DFT results

## CoSi2(111) without adsorbates, its outer trilayer consisting of one Co plane between two Si planes, surface Co atom (bonded to 7 Si, and to S of the adsorbate; 0.7 Å below the adsorbate-free surface's top heavy atom) beside reacted COS (split into CO (on Co) and S (on Co and Si)), adsorbed at a surface density of 0.91 × 10¹⁴ per cm²
r2SCAN ΔSCF on r2SCAN+rVV10 geometries results
remark: its lab check passed, but had no case like this; its calibration, in a metal, may not carry over; other products may be lower
cobalt 2p3/2 electron binding energy below the Fermi level after calibration against a single experimental peak: 778.30 eV

## adsorbate-free Co(0001), surface Co atom (bonded to 9 Co, and to B of the adsorbate; 0.1 Å above the adsorbate-free surface's top heavy atom; one of 2 alike) beside reacted B2H6 (split into B2H5 (on Co) and H (on Co)), adsorbed at a surface density of 1.19 × 10¹⁴ per cm²
r2SCAN ΔSCF on r2SCAN+rVV10 geometries results
remark: its lab check passed, but had no case like this; its calibration, in a metal, may not carry over; other products may be lower; about the mean of a spin-split line
cobalt 2p3/2 electron binding energy below the Fermi level after calibration against a single experimental peak: 778.30 eV